wurtzite BeO (P63mc), F on O's site next to a vacancy of O, in its lowest form at each charge by DD-r²SCAN (remark: not checked against measurements) → relaxation volume in charge state +1 with the Fermi level at the valence band maximum 0.1 Å³, V_rel (q = +1, EF = CBM) 8.3 Å³, gradient of formation energy against tensile biaxial strain, (001) plane, charge +1, p-type limit (EF at VBM) 68 meV/%, strain sensitivity of the defect formation energy under [100] uniaxial tensile stress, signed minimum over orientations (q = +1, Fermi level at VBM) 18 meV/%, maximum strain derivative of the defect formation energy over orientations, uniaxial tension along [100], charge state +1, Fermi level at the VBM 29 meV/%
wurtzite gallium(III) nitride (P6₃mc), pair made of scandium at the gallium position and a nitrogen-site vacancy, lowest formation energy configuration for each q by DFT-HSE06 (remark: not checked against measurements) → relaxation volume in charge state +1 with the Fermi level at the valence band maximum 3.1 Å³, V_rel (q = +1, EF = CBM) 9.2 Å³, gradient of formation energy against tensile biaxial strain, (001) plane, charge +1, p-type limit (EF at VBM) -122 meV/%, strain sensitivity of the defect formation energy under [100] uniaxial tensile stress, signed minimum over orientations (q = +1, Fermi level at VBM) -53 meV/%, maximum strain derivative of the defect formation energy over orientations, uniaxial tension along [100], charge state +1, Fermi level at the VBM -19 meV/%
WC (tungsten carbide) (P-6m2), interstitial phosphorus, another low-energy configuration, P with 3 neighboring C, 1.68 Å from the closest C site of the perfect crystal by DFT-r2SCAN (remark: rough, from a coarse k-mesh) → relaxation volume 11.7 Å³
quartz (silicon dioxide) (P3₂21), pair made of aluminum at the silicon position and carbon at the silicon position, lowest formation energy configuration for each q by DD-r²SCAN (remark: not checked against measurements) → V_rel (q = 0) 0.8 Å³
α-aluminium oxide (R-3c), pair made of germanium at the aluminum position and zirconium at the aluminum position, lowest formation energy configuration for each q by DFT-HSE06 (remark: not checked against measurements) → relaxation volume in charge state -1 with the Fermi level at the valence band maximum 23.8 Å³, V_rel (q = -1, EF = CBM) 15.6 Å³
zinc-blende indium(III) phosphide, pair made of beryllium at the indium position and magnesium at the indium position, lowest formation energy configuration for each q by DD-r²SCAN → V_rel (q = 0) -11.0 Å³, min. slope of formation energy vs. (001) biaxial tensile strain across orientational variants of the defect, charge 0 10 meV/%, (dE_f/dε_∥)_max over orientations, (001) biaxial strain, tension positive, q = 0 114 meV/%, minimum ∂E_form/∂ε over orientations, uniaxial tension along [110] with lateral relaxation, charge state 0 -1 meV/%, maximum ∂E_form/∂ε over orientations, uniaxial tension along [110] with lateral relaxation, charge state 0 78 meV/%
bixbyite scandium(III) oxide, pair made of nitrogen at the oxygen position and an oxygen-site vacancy, lowest formation energy configuration for each q by DFT-r2SCAN (remark: not checked against measurements) → V_rel (q = 0) 2.8 Å³
tetragonal rutile stannic oxide, pair made of gallium at the tin position and indium at the tin position, lowest formation energy configuration for each q by DFT-HSE06 (remark: the pair may not be bound; not checked against measurements) → relaxation volume in charge state -2 with the Fermi level at the valence band maximum 1.3 Å³, V_rel (q = -2, EF = CBM) -16.3 Å³, gradient of formation energy against tensile biaxial strain, (001) plane, charge -2, p-type limit (EF at VBM) -38 meV/%, formation energy change per unit tensile strain under [100] uniaxial stress, q = -2, EF at the valence band maximum -8 meV/%
cubic diamond (carbon), beryllium–vacancy pair, lowest formation energy configuration for each q by DFT-HSE06 → relaxation volume in charge state -2 with the Fermi level at the valence band maximum 1.8 Å³, V_rel (q = -2, EF = CBM) 0.1 Å³, gradient of formation energy against tensile biaxial strain, (001) plane, charge -2, p-type limit (EF at VBM) -93 meV/%, strain sensitivity of the defect formation energy under [110] uniaxial tensile stress, signed minimum over orientations (q = -2, Fermi level at VBM) -137 meV/%, maximum strain derivative of the defect formation energy over orientations, uniaxial tension along [110], charge state -2, Fermi level at the VBM 45 meV/%
w-aluminum nitride, pair made of magnesium at the aluminum position and zirconium at the aluminum position, lowest formation energy configuration for each q by DFT-r2SCAN (remark: not checked against measurements) → relaxation volume in charge state -1 with the Fermi level at the valence band maximum 14.2 Å³, V_rel (q = -1, EF = CBM) 7.4 Å³, gradient of formation energy against tensile biaxial strain, (001) plane, charge -1, p-type limit (EF at VBM) -507 meV/%, strain sensitivity of the defect formation energy under [100] uniaxial tensile stress, signed minimum over orientations (q = -1, Fermi level at VBM) -186 meV/%, maximum strain derivative of the defect formation energy over orientations, uniaxial tension along [100], charge state -1, Fermi level at the VBM -170 meV/%
HfZrO₄ (HZO) (Pc), pair made of carbon at the oxygen position and magnesium at the hafnium position, ordered phase of the alloy, minimum-energy defect configuration at each q by DFT-r2SCAN (remark: not checked against measurements) → relaxation volume in charge state -2 with the Fermi level at the valence band maximum 7.4 Å³, V_rel (q = -2, EF = CBM) 3.2 Å³, gradient of formation energy against tensile biaxial strain, (001) plane, charge -2, p-type limit (EF at VBM) -56 meV/%, formation energy change per unit tensile strain under [100] uniaxial stress, q = -2, EF at the valence band maximum 115 meV/%
beta-gallia (C2/m), pair made of zirconium at the gallium position and interstitial hydrogen, lowest formation energy configuration for each q by DD-r²SCAN (remark: the pair may not be bound; not checked against measurements) → relaxation volume in charge state +2 with the Fermi level at the valence band maximum 11.7 Å³, V_rel (q = +2, EF = CBM) 26.0 Å³, gradient of formation energy against tensile biaxial strain, (001) plane, charge +2, p-type limit (EF at VBM) -181 meV/%, formation energy change per unit tensile strain under [100] uniaxial stress, q = +2, EF at the valence band maximum -39 meV/%